{"compound": "perovskite-phase BaTiO3 with La occupying 2 of the Ba sites and Sc occupying 2 of the Ti sites in 8 formula units", "system": "one quasi-random cell, stress-free", "method": "r2SCAN+rVV10", "remark": "not checked against measurements", "energy relative to 0.75 perovskite BaTiO3 + 0.25 perovskite LaScO3 [meV per formula unit]": 2.3}